Calculated properties

[r²SCAN] zinc-blende GaSb in F4̄3m, point defect P_Ga, zero net charge (remark: rough, as its electronic state depends on the k-points): d_NN(P–Sb) = 2.67 angstrom, k_stretch(P–Sb) for the nearest Sb = 4.0 eV/Å², d(P–Sb) for the 2nd–4th nearest Sb atoms = 2.72 angstrom, radial force constant k_r between P and each of the 2nd to 4th closest neighbouring Sb atoms = 2.7 eV/Å²